At the harmonic transition-state theory on optB88-vdW//rev-vdW-DF2 level, the reaction MoCp(NO)* → Mo(NO)* + (Cp)* on Mo(321) (remark: the same calculation in rev-vdW-DF2 missed its lab check on barriers; a ligand is bound by another atom than usual; DFT didn't follow the whole path) shows a common logarithm of the rate constant of the back reaction in s⁻¹ per site, at 300 °C and unit coverages of 2.6.
At the harmonic transition-state theory on optB88-vdW//rev-vdW-DF2 level, the elementary step SiF* + H* → HF* + Si* on tetragonal MoSi2(112) with Si termination (remark: the same calculation in rev-vdW-DF2 missed its lab check on barriers) shows a common logarithm of the rate constant of the back reaction in s⁻¹ per site, at 300 °C and unit coverages of 7.0.